Simulation summary

Crystal; Space group; Functional; R(450 nm) [%]; R(550 nm) [%]; R(633 nm) [%]; R(650 nm) [%]
CaRh2; Fd-3m; r2SCAN meta-GGA; 62; 68; 73; 74